First-principles data

Task: estimate the EAM (force field) result for MoPdNi4 [F-43m].
Answer: longitudinal sound velocity vl (polycrystalline) 5.100 km/s, polycrystalline shear wave velocity 2.623 km/s and Debye temperature derived from elastic moduli 375.1 K

Task: estimate the rSCAN result for Hf4GaGeC2 [P-6m2].
Answer: computed band gap 0.0 eV

Task: estimate the DFT (r2SCAN) result for CdZn2S3 [P31m].
Answer: lattice parameter along the a axis 6.787 Å, c lattice constant 6.437 Å, ρ 4.389 g/cm³ and mean nearest-neighbor separation 2.362 Å

Q: What does vdW-DF3-opt2 give for Rb2Ag2SeTe [P-6m2] ((10-10) plane strained biaxially by -1%)?
A: The lowest optical phonon frequency at Γ (imaginary shown as negative) is 41.60 cm^-1.